Computed values

| Formula | Case | Functional | Remark | Surface energy [J m⁻²] |
|---|---|---|---|---|
| monoclinic sodium hydroxide (010) | 8.4 Å film | DFT-LDA | doubtful: it includes the strain energy of another functional's geometry | 0.50 |